Calculated properties

Compound, Symmetry, Case, Theory, Remark, Result
cubic InAl₃As₄, #215, "interstitial Ru atom (Ruᵢ), ordered alloy", HSE06, a lower state may be missing; a charge may not be stable; this method missed its lab check, lowest stable charge -2 e
"gallium zinc oxide (amorphous, 5 Ga per 1 Zn)", -, "10 O atoms (those within 4 Å of the defect) at interstitial H (charge -1; as H on metal; nearest metals Ga at 1.6 Å, Zn at 2.2 Å, Zn at 2.8 Å, Ga at 2.9 Å and Ga at 3.0 Å)", r2SCAN, "not checked against measurements; a learned potential made the glass; usually not the lowest form at this charge; without the cell's charged background, about 0.2 eV higher per unit of positive charge", mean initial-state O 1s binding-energy shift (relative to the same atoms without the defect) 0.03 eV
clean Si(001)-2×1, -, "band of the wag of SnH2 bonded to Ge (one mode per cell) at the reacting site after the step SnH4(g) → SnH3* + H* (at neighbouring atoms of two dimers in one row (bare Si and bare Ge)), 2.4 nm² cell", r2SCAN+rVV10, not checked against measurements; the product may have lower forms, "infrared intensity (per cell, field normal to the surface) 22 km/mol"
bilayer of GaSe-type GaInS2 (S-Ga-In-S from the bottom) on GaSe-type GaInS2 (S-In-Ga-S from the bottom) in AbbA CbbC stacking, -, "registry given bottom first, anions in caps", LDA, not checked against measurements, calculated band gap 1.55 eV
"gallium zinc oxide (amorphous, 2 Ga per 1 Zn)", -, "O atom (bonded to 1 Ga and 2 Zn; 3.63 Å from the defect) at an O vacancy holding one H (charge +1; as H on metal; the missing O was bonded to 2 Ga and 2 Zn; nearest metals Ga at 1.7 Å, Ga at 2.2 Å, Zn at 2.5 Å, Zn at 2.5 Å and Zn at 2.9 Å)", HSE06 on r2SCAN geometries, such values missed their lab check; a learned potential made the glass, quadrupole coupling C_Q of ¹⁷O 5.46 MHz
aqueous Si-Ge oxidation by CH3CO3H (SiGe cluster model: SiF₃-Ge(GeH₃)₃), -, "3 addl. explicit H2O, 1 M etchant, alt. path (not lowest found), stepwise oxidation", PBE0-D3(BJ)/SMD//B3LYP-D4, this method missed its lab check; ωB97M-V's barriers for Ge and SiGe are far above those from measured etch rates, Gibbs energy barrier at 25 °C (largest rise from the reactants or any minimum reached first) 41.1 kJ/mol
pristine (110) surface of rutile TiO₂, -, "ordered monolayer of the thiol C7H8S (R-SH → RS* + H*, R = benzyl, H* on a surface anion), 2-molecule cell, 3.49 molecules/nm²", BEEF-vdW on rev-vdW-DF2 geometries, "this kind of calculation missed its lab check; sensitive to the slab's thickness; such changes were mostly too negative; protons moved, so the layer isn't quite the equation's product", "change in work function on coating (the step in the vacuum level, with no band bending) -1.15 eV"
bond-breaking step HCOOH* → CHOH* + oxygen adatom on molybdenum (110) with a preadsorbed N(CH₃)₂ density of 4.5 nm⁻², -, cell cross-section 1.12 nm^2, rev-vdW-DF2, "the layer rearranges into a higher form than its reference, and a lower one may exist", O-C distance in the transition state (breaking bond) 1.76 Å; magnitude of the transition state's imaginary frequency (rigid slab) 272 cm-1; net Bader charge on the adsorbate in the transition state -1.08 e; zero-point correction to the forward barrier -0.03 eV
clean Ag(111) single-crystal surface, -, "ordered monolayer of the carboxylic acid C7HF5O2 (R-COOH → RCOO* + ½ H2, R = pentafluorophenyl), 2-molecule cell, 3.47 molecules/nm²", rev-vdW-DF2, this kind of calculation missed its lab check; such tilts were far too large, mean tilt of the tails from the surface normal 37 degrees
non-crystalline In–Ga–Zn oxide with [In]:[Ga]:[Zn] = 2:1:1, -, "O atom (bonded to 3 In and 1 Ga; 3.62 Å from the defect) at an O vacancy with one H 2.1 Å away (charge -1; as H on metal; the missing O was bonded to 2 In and 1 Ga; the metals nearest to the vacant site are Ga at 1.5 Å, In at 1.7 Å, In at 2.3 Å, Ga at 3.8 Å and In at 3.9 Å)", r2SCAN, "such values missed their lab check; a learned potential made the glass; metals trap two of the electrons, and in HSE06 such forms are almost never as stable as charge +1", quadrupole coupling C_Q of ¹⁷O 2.92 MHz; field-gradient asymmetry η 0.76
"three-step thermal ALD of Mo₅Si₃ with MoCl₄, SiH₄ and H₂ pulses, in that order, on Si-terminated Mo₅Si₃(110)", -, "doses: 10 Pa for 2 s then 100 Pa for 10 s then 100 Pa for 10 s, with 5 s purges", a mean-field microkinetic model on rev-vdW-DF2 (worse than guessing on published processes), "this model missed its lab check; some by-products' volatility is assumed; no growth of Mo5Si3; that may be false, as this functional puts deposition too far uphill; the cycles swing, perhaps falsely, and their mean is taken", net Mo growth per cycle (300 °C) 0.12 atoms/nm²; net Si growth per cycle (300 °C) 0.24 atoms/nm²
cubic tungsten (W), #229, Sb impurity, r2SCAN, this method missed its lab check on differences between solutes, "equilibrium activation energy of diffusion by vacancies, from its most stable site 5.09 eV"
clean β-Ga₂O₃(010) slab, -, "ordered monolayer of the sulfonic acid C10H5F17O3S (R-SO3H → RSO3* + H*, R = 1H,1H,2H,2H-perfluorodecyl, H* on a surface anion), 1-molecule cell, 1.46 molecules/nm²", optB88-vdW on rev-vdW-DF2 geometries, "not checked against measurements; the uncoated surface has a lower, rebuilt form", "reaction energy per molecule (from the uncoated surface and the gas, negative if favourable) -4.57 eV"
gaseous ZnClBr, -, name: bromochlorozinc, r2SCAN-D4//ωB97X-D3(BJ), "not checked against measurements; this method's vertical and adiabatic electronic energies are in an impossible order, so at least one is poor", adiabatic ionization energy 10.69 eV
Si₃Ge (space group P-4m2) in which Tl replaces 1.04% of the Si atoms (3.8×10²⁰ cm⁻³), -, "ordered alloy, periodic neutral dopants, 2Si+2Ge neighbor site, undoped r2SCAN lattice parameters, site sym. mm2, w/o SOC", TASK on r2SCAN geometries, "not checked against measurements; another form is close in energy, and other methods may prefer it", spectral weight kept by the unfolded band (at the Fermi surface) 66 %; share of the band on Tl (at the Fermi surface) 8.7 %; share of the band on the replaced atom before doping (at the Fermi surface) 0.7 %
rhombohedral LaAlO3, R-3c, "Fe on Al's site, in its lowest form at each charge", HSE06, "rough, as the host's stress is far from linear; the spin is unsure; the supercell may bias an open shell's anisotropy; a doubtful electronic state; it may have changed its form; not checked against measurements", "change in formation energy at -2% biaxial strain in the (001) plane (charge +1, Fermi level at the valence band top) 8 meV"
uncovered (111) face of platinum, -, "Cl atom (bonded to 3 Pt of the surface; one of 2 alike) of the adsorbed product of the step SiH2Cl* → SiH2* + Cl* (earlier: SiH2Cl2 dissociates at its bond to Cl), coverage 0.94 × 10¹⁴ cm⁻²", RPBE ΔSCF on r2SCAN+rVV10 geometries, "its lab check passed, but had no case like this; the program warned about the relaxation's electronic state; the product may have lower forms", "core-level Cl 2p3/2 binding energy (from the Fermi level, calibrated to one measured line) 198.34 eV"
gaseous RhH(MeCp)(SiH3), -, -, ωB97X-D3(BJ), a species has a lower isomer, dipole moment 3.45 D
SrF₂ (111), -, "reaction Sr* + 2 F* + 2 PMe3(g) → Sr vacancy + SrF2(PMe3)2(g) at a top Sr atom (originally bonded to 7 F), 1.29 nm^2 surface supercell", RPBE//r2SCAN+rVV10, not checked against measurements, overall reaction energy per atom removed 4.08 eV
reaction H₂O + Ti(OH)(OSiH₃)₃ → SiH₃(OH) + Ti(OH)₂(OSiH₃)₂ in aqueous solution, -, "non-ionized species at 1 mol·L⁻¹ in pure water, solvent not modeled explicitly", r2SCAN-D4/SMD//B3LYP-D4, checked against only a few measurements, Gibbs energy of reaction at 25 °C 12.2 kJ/mol
the reaction NiCp(NO)* + H* → Ni(NO)* + CpH* on Ni-terminated δ-Ni2Si(100) (axes b < a < c) precovered with 7.6 H per nm², -, 1.05 nm² cell, rev-vdW-DF2, "the surface itself rearranges; the layer rearranges into a higher form than its reference, and a lower one may exist; the barrier may be too low, as DFT didn't follow the whole path; DFT didn't follow the whole path", Ni-C distance in the transition state (breaking bond) 2.02 Å; C-H distance in the transition state (forming bond) 1.50 Å; magnitude of the transition state's imaginary frequency (rigid slab) 849 cm-1; net Bader charge on the adsorbate in the transition state -0.47 e; zero-point correction to the forward barrier -0.05 eV
parallel-stacked bilayer MoSi₂N₄ (AbBcBbA BcCaCcB), -, "out-of-plane pressure of 8 GPa, stacking labeled bottom to top, anions in uppercase", LDA, not checked against measurements, valence band maximum relative to the vacuum above -4.960 eV; conduction band minimum relative to the vacuum above -3.747 eV
CH₃N(CH₃)CH₂C(CH₂)O adsorbed on the (010) surface of NiSi with mixed Ni/Si termination (lattice parameters b < a < c), -, -, rev-vdW-DF2, -, net Bader charge on the adsorbate -1.62 e; work function change on adsorption (one adsorbate per 1.16 nm²) -1.16 eV; highest harmonic wavenumber of the adsorbate 3074 cm-1
protonolysis reaction Ta(CH₃)₂(OH)Cl₂(g) + H₂O(g) → Ta(CH₃)(OH)₂Cl₂(g) + CH₄(g), -, -, transition-state theory with Eckart tunneling on ωB97M-V//ωB97X-D3(BJ), this method missed its lab check on rates, "log10 of the rate constant in cm³ molecule⁻¹ s⁻¹ (100 °C, high-pressure limit) -18.2; log10 of the rate constant in cm³ molecule⁻¹ s⁻¹ (200 °C, high-pressure limit) -17.4; log10 of the rate constant in cm³ molecule⁻¹ s⁻¹ (300 °C, high-pressure limit) -16.8; log10 of the rate constant in cm³ molecule⁻¹ s⁻¹ (400 °C, high-pressure limit) -16.3"
"bare Si0.5Ge0.5(100), with buckled dimers (p(2×2))", -, "etch step CH3F(g) → CH3 (on 1 Ge) + F (on 1 Si) (CH3F breaking its C-F bond), 1.22 nm² cell", HSE06-D3(BJ)//r2SCAN+rVV10, "its k-points omit Γ, so the gap may be too wide; one random arrangement of the alloy", "calculated gap of the thin slab with its surface states (before the step) 0.92 eV; highest occupied level of the slab (before the step, relative to vacuum) -5.42 eV; lowest unoccupied level of the slab (before the step, relative to vacuum) -4.51 eV; calculated gap of the thin slab with its surface states (at the transition state) 0.94 eV; calculated gap of the thin slab with its surface states (with the products adsorbed) 0.81 eV"
bare β-Si3N4(10-10), -, "C atom (bonded to 3 H and C) of intact adsorbed EtOH, coverage 0.76 per nm²", HSE06 ΔSCF on r2SCAN+rVV10 geometries, not checked against measurements; a bond of the surface opens, core-level C 1s binding-energy shift (relative to C bonded to 3 H and C in gaseous EtOH) 0.56 eV
"the aqueous conversion of [Ba(NO3)(OH)(H2O)7] (roughly tricapped trigonal prismatic, singlet, ligand bound by 1 O) to [Ba(NO3)(OH)(H2O)6] (dodecahedral, singlet, ligand bound by 1 O)", -, "balanced by liquid water; ligand, in any protonation state: nitrate", PBE0-D3(BJ)/SMD//B3LYP-D4 with no outer waters, not checked against measurements, standard Gibbs energy change at 25 °C -0.6 kJ/mol
the product complex of the gas-phase ligand exchange Mo((CH3)3CN)2(N(CH3)2)2 + BH3 → MoH((CH3)3CN)2(N(CH3)2) + BH2N(CH3)2, -, singlet, PW6B95-D3(BJ)//ωB97X-D3(BJ), not checked against measurements, enthalpy at 298 K relative to the separated reactants -209.3 kJ/mol
protonolysis reaction Sn(CH₃O)Cl₃(g) + CH₃OH(g) → Sn(CH₃O)₂Cl₂(g) + HCl(g), -, -, transition-state theory with Eckart tunneling on ωB97M-V//ωB97X-D3(BJ), this method missed its lab check on rates, "log10 of the rate constant in cm³ molecule⁻¹ s⁻¹ (100 °C, high-pressure limit) -20.9; log10 of the rate constant in cm³ molecule⁻¹ s⁻¹ (200 °C, high-pressure limit) -19.6; log10 of the rate constant in cm³ molecule⁻¹ s⁻¹ (300 °C, high-pressure limit) -18.8; log10 of the rate constant in cm³ molecule⁻¹ s⁻¹ (400 °C, high-pressure limit) -18.1"
single Co atom adsorbed on a pseudomorphic Pt bilayer on Ru(0001), -, -, r2SCAN+rVV10, the added element's arrangement is assumed, distance to the nearest Pt atom (at the easiest hop's saddle) 2.38 Å; height above the clean surface's outermost atom (at the easiest hop's saddle) 1.89 Å; Bader charge (at the easiest hop's saddle) 0.68 e; magnitude of its Hirshfeld spin moment (at the easiest hop's saddle) 2.47 μB
non-crystalline In–Ga–Zn oxide with [In]:[Ga]:[Zn] = 2:1:3, -, "O atom (bonded to 3 In and 1 Zn; 3.28 Å from the defect) at interstitial H (charge +1; as a hydroxyl; nearest metals Zn at 2.4 Å, Zn at 2.4 Å, In at 2.5 Å, In at 2.6 Å and In at 2.7 Å)", LAK on r2SCAN geometries, such values missed their lab check; a learned potential made the glass, quadrupole coupling C_Q of ¹⁷O 1.08 MHz
"gallium zinc oxide (amorphous, 1 Ga per 2 Zn)", -, "Ga atom (bonded to 4 O; 2.78 Å from the defect) at interstitial H (charge -1; as a hydroxyl; nearest metals Ga at 2.5 Å, Zn at 2.6 Å, Zn at 2.7 Å, Zn at 2.8 Å and Ga at 2.8 Å)", LAK on r2SCAN geometries, "such values missed their lab check; a learned potential made the glass; metals trap two of the electrons, and in HSE06 such forms are almost never as stable as charge +1; the sign means little, as η is near 1", quadrupole coupling C_Q of ⁷¹Ga 18.7 MHz